Compound, Symmetry, Method, Remark, Result
calcium aluminum tantalum oxide CaAlTaO5, C2/c, r²SCAN, has imaginary modes, softest phonon mode frequency (negative if unstable) -15 cm-1; upper limit of the phonon spectrum 949 cm-1
LaTa3O9, P21/m, r²SCAN, has imaginary modes, softest phonon mode frequency (negative if unstable) -63 cm-1; upper limit of the phonon spectrum 964 cm-1
langbeinite-type K2Zn2Be3F12, -, r²SCAN, has imaginary modes, softest phonon mode frequency (negative if unstable) -34 cm-1; upper limit of the phonon spectrum 933 cm-1; highest zone-center longitudinal optical phonon frequency 929 cm-1
barium titanate (BaTiO3), P-3m1, r²SCAN, has imaginary modes, softest phonon mode frequency (negative if unstable) -162 cm-1; upper limit of the phonon spectrum 767 cm-1; highest zone-center longitudinal optical phonon frequency 766 cm-1
barium copper fluoride Ba2CuF6, I4/mmm, r²SCAN, has imaginary modes, softest phonon mode frequency (negative if unstable) -271 cm-1; upper limit of the phonon spectrum 578 cm-1; highest zone-center longitudinal optical phonon frequency 577 cm-1
Ba8 F2 O1 P4, I4/mmm, r2SCAN+rVV10, has imaginary modes, softest phonon mode frequency (negative if unstable) -132 cm-1; upper limit of the phonon spectrum 442 cm-1; highest zone-center longitudinal optical phonon frequency 327 cm-1
SrCoF6, C2/m, r2SCAN+U, has imaginary modes, softest phonon mode frequency (negative if unstable) -42 cm-1; upper limit of the phonon spectrum 706 cm-1; highest zone-center longitudinal optical phonon frequency 693 cm-1
strontium lanthanum oxide SrLa2O4, Cmcm, r²SCAN, has imaginary modes, softest phonon mode frequency (negative if unstable) -34 cm-1; upper limit of the phonon spectrum 529 cm-1; highest zone-center longitudinal optical phonon frequency 529 cm-1
Ba1 F6 Se1, R-3m, r²SCAN, has imaginary modes, softest phonon mode frequency (negative if unstable) -143 cm-1; upper limit of the phonon spectrum 557 cm-1
barium aluminum chromium oxide BaAlCr2O8, P1, r2SCAN+U, has imaginary modes, softest phonon mode frequency (negative if unstable) -36 cm-1
calcium yttrium copper sulfide CaYCuS3, Cmcm, r²SCAN, has imaginary modes, softest phonon mode frequency (negative if unstable) -31 cm-1; upper limit of the phonon spectrum 334 cm-1; highest zone-center longitudinal optical phonon frequency 334 cm-1
La3CoGa2O9, P-3m1, r2SCAN+U, has imaginary modes, softest phonon mode frequency (negative if unstable) -182 cm-1; upper limit of the phonon spectrum 805 cm-1
Ca2 Ge1 Se3, Immm, r2SCAN+rVV10, has imaginary modes, softest phonon mode frequency (negative if unstable) -119 cm-1; upper limit of the phonon spectrum 256 cm-1; highest zone-center longitudinal optical phonon frequency 256 cm-1
huntite-type samarium ferroborate, -, r2SCAN+U, has imaginary modes, softest phonon mode frequency (negative if unstable) -23 cm-1; upper limit of the phonon spectrum 1410 cm-1; highest zone-center longitudinal optical phonon frequency 1401 cm-1
AgCu(BF4)2, P-3m1, r²SCAN, has imaginary modes, softest phonon mode frequency (negative if unstable) -42 cm-1; upper limit of the phonon spectrum 1156 cm-1; highest zone-center longitudinal optical phonon frequency 1156 cm-1
Dion–Jacobson layered perovskite rubidium calcium niobate, -, r²SCAN, has imaginary modes, softest phonon mode frequency (negative if unstable) -227 cm-1; upper limit of the phonon spectrum 978 cm-1
strontium amide (Sr(NH2)2), I4_1/amd, r²SCAN, has imaginary modes, softest phonon mode frequency (negative if unstable) -73 cm-1; upper limit of the phonon spectrum 3466 cm-1
zinc oxysulfate (Zn3O(SO4)2), Cmcm, r²SCAN, has imaginary modes, softest phonon mode frequency (negative if unstable) -39 cm-1; upper limit of the phonon spectrum 1290 cm-1; highest zone-center longitudinal optical phonon frequency 1290 cm-1
bismuth pyrotitanate (Bi2Ti2O7), C2/m, r²SCAN, has imaginary modes, softest phonon mode frequency (negative if unstable) -36 cm-1; upper limit of the phonon spectrum 871 cm-1; highest zone-center longitudinal optical phonon frequency 871 cm-1
tin sulfide Sn3S4, R-3m, r2SCAN+rVV10, has imaginary modes, softest phonon mode frequency (negative if unstable) -49 cm-1; upper limit of the phonon spectrum 287 cm-1
lanthanum cobalt ruthenium oxide LaCoRuO6, P312, r2SCAN+U, has imaginary modes, softest phonon mode frequency (negative if unstable) -25 cm-1
Al3 C2 O5 Sc3, P6_3/mmc, r²SCAN, has imaginary modes, softest phonon mode frequency (negative if unstable) -67 cm-1; upper limit of the phonon spectrum 814 cm-1
manganese(III) phosphate (MnPO4), Pnma, r2SCAN+U, has imaginary modes, softest phonon mode frequency (negative if unstable) -16 cm-1; upper limit of the phonon spectrum 1188 cm-1; highest zone-center longitudinal optical phonon frequency 1182 cm-1
alpha-K3NiO2, -, r²SCAN, has imaginary modes, softest phonon mode frequency (negative if unstable) -14 cm-1; upper limit of the phonon spectrum 715 cm-1; highest zone-center longitudinal optical phonon frequency 713 cm-1